At the HSE06 level, a Ni interstitial in rhombohedral BaTiO3 in R3m, no. 160 (remark: a lower state may be missing; a further charge may be stable; this method missed its lab check) shows a highest stable charge state of 3 e and a lowest stable defect charge state of 0.00 e.
According to DD-PBE0 on HSE06 geometries, a complex of substitutional Ca on the Al site and substitutional Zr on the Al site in sapphire (Al2O3) (charge +1, spin 1/2, about C1 symmetry, nucleus: Al with 6 O at 1.80 to 2.01 Å, 1.97 Å from the atom with the most spin) has a ²⁷Al quadrupolar coupling constant of 4.80 MHz and a Voronoi atomic spin population ρ of -0.008 electrons.
At the G0W0@ωB97X-D3(BJ)//ωB97X-D3(BJ) level, gaseous NbCl3 (name: niobium trichloride) (remark: not checked against measurements) shows a negative of the energy of occupied level 7 relative to vacuum, counted from the highest, degenerate levels grouped of 12.9 eV, a negative of the energy of occupied level 8 relative to vacuum, counted from the highest, degenerate levels grouped of 13.4 eV, a negative of the energy of occupied level 9 relative to vacuum, counted from the highest, degenerate levels grouped of 13.7 eV, a negative of the energy of occupied level 10 relative to vacuum, counted from the highest, degenerate levels grouped of 14.1 eV, a negative of the energy of occupied level 11 relative to vacuum, counted from the highest, degenerate levels grouped of 24.7 eV and a negative of the energy of occupied level 12 relative to vacuum, counted from the highest, degenerate levels grouped of 25.3 eV.
According to r2SCAN, an O atom (bonded to 1 In and 2 Ga; 2.55 Å from the defect) at an O vacancy with one H 3.5 Å away (charge -1; as H on metal; the missing O was bonded to 3 In and 1 Ga; the metals nearest to the vacant site are In at 1.6 Å, In at 1.8 Å, In at 2.2 Å, Zn at 3.5 Å and Ga at 3.6 Å) in a-InGaZnO4 (remark: such values missed their lab check; a learned potential made the glass; metals trap two of the electrons, and in HSE06 such forms are almost never as stable as charge +1; the sign means little, as η is near 1) has a ¹⁷O quadrupolar coupling constant C_Q of 4.80 MHz and a ηQ of 0.91.
According to ωB97M-V/SMD//B3LYP-D4, the oxidation of the Ga–P bond in the GaP cluster model Ga(OH)2(H2O)-PH2 by H2O2 in aqueous solution (3 further explicit waters, etchant at 1 mol/L, multistep oxidation) (remark: this method missed its lab check; probably too high, as this functional overestimates saddles with a long O-O bond; includes the metal's uptake of water; the metal may hold too few waters) has a TS3 ΔG relative to infinitely separated reactants, P-O bond formation, Ga-P bond cleavage, O-O bond cleavage and H transfer, 25 °C of 96.0 kJ mol⁻¹.
According to rev-vdW-DF2, a S adatom on bare TaC(100) (remark: not checked against measurements) has an E_ads (vs. isolated atom, negative = bound) of -4.139 eV.
At the ωB97X-D3(BJ) level, the transition state of the gas-phase protolysis Ru(Me-amd)2(CO)2 + HI → Ru(Me-amd)I(CO)2 + HMe-amd (singlet path, step 2 of 2; HMe-amd: N,N'-dimethylacetamidine, Me-amd: N,N'-dimethylacetamidinate) shows a length of the Ru–N bond that is cleaved in the reaction of 2.10 Å, a ruthenium-nitrogen bond order from Mayer analysis for the bond that the reaction breaks of 0.64, a length of the H–I bond that is cleaved in the reaction of 2.31 Å, a hydrogen-iodine bond order from Mayer analysis for the bond that the reaction breaks of 0.32, a separation of the ruthenium and iodine atoms between which the reaction forms a bond of 3.74 Å and a Mayer bond order for the ruthenium–iodine bond established in the course of the reaction of 0.14.
According to r2SCAN, a complex of substitutional B on the Al site and substitutional Ge on the Al site in Al1 N1 (charge -1) has an atoms-in-molecules (AIM) charge of one nitrogen atom 4.4 Å from the defect's center of -2.41 e.